Simulation summary

strontium carbonate (space group R3m) was studied in r2SCAN meta-GGA, where its direction-averaged hole mass mh (harmonic mean) equals 1.870 m0.

Within mTASK, GaAl2As2Sb (space group Cm) is found to have a direction-averaged hole mass mh (harmonic mean) of 0.239 m0.

Within r²SCAN+rVV10, K2TeBr3Cl3 (space group Cm) is found to have a direction-averaged hole mass mh (harmonic mean) of 1.417 m0.

Mg2SiGeAs4 (space group I-4) was studied in r²SCAN+rVV10, where its direction-averaged hole mass mh (harmonic mean) equals 0.248 m0.

Within DFT (PBEsol), LaAlTa2O8 (space group Imm2) is found to have a direction-averaged hole mass mh (harmonic mean) of 1.279 m0, a VRH shear modulus G of 45.93 GPa, a Young's modulus (Voigt–Reuss–Hill average) of 125.2 GPa, a Poisson's ratio from the Hill-averaged bulk and shear moduli of 0.363 and an isotropic aggregate VP of 5.541 km/s.

SrCaAuP (space group F-43m) was studied in rSCAN, where its direction-averaged hole mass mh (harmonic mean) equals 0.157 m0.

BiFeB2O6 (space group R-3) was studied in DFT (PBEsol) (remark: not the ground state), where its direction-averaged hole mass mh (harmonic mean) equals 1.165 m0, its VRH shear modulus G equals 61.75 GPa, its Young's modulus (Voigt–Reuss–Hill average) equals 163.2 GPa, its c11 equals 298.1 GPa, its c12 equals 125.8 GPa and its c13 equals 108.3 GPa.

Zn2Cd3In2S8 (space group F222) was studied in r2SCAN meta-GGA, where its direction-averaged hole mass mh (harmonic mean) equals 0.569 m0, its maximum zone-centre vibrational frequency of the computational cell equals 327.1 cm-1 and its ΔH_mix relative to Zn5In2S8 (I-4m2) and Cd5In2S8 (I-4m2) equals 6.959 meV per atom.

Within r2SCAN meta-GGA, CaPdO3 (space group P6_3mc) is found to have a direction-averaged hole mass mh (harmonic mean) of 2.061 m0.

Within mTASK, hafnium germanate (space group Cmmm) is found to have a direction-averaged hole mass mh (harmonic mean) of 1.654 m0.

Within TASK, Sr4SeTeS2 (space group Cmmm) is found to have a direction-averaged hole mass mh (harmonic mean) of 0.555 m0.

Cu2AlGaO4 (space group P-6m2) (2/2 SL) was studied in DFT (PBEsol) (remark: doubtful), where its direction-averaged hole mass mh (harmonic mean) equals 1.745 m0.

Within AM05, Y2GaAlN4 (space group I-4) is found to have a direction-averaged hole mass mh (harmonic mean) of 1.139 m0.

Within DFT-LDA, Rb2BiOF5 (space group I4mm) (remark: doubtful) is found to have a direction-averaged hole mass mh (harmonic mean) of 2.512 m0.

BaCa2I6 (space group R-3m) was studied in r2SCAN meta-GGA, where its direction-averaged hole mass mh (harmonic mean) equals 0.892 m0.

CaHfN2 (space group I4_1/amd) was studied in r2SCAN meta-GGA, where its direction-averaged hole mass mh (harmonic mean) equals 0.604 m0.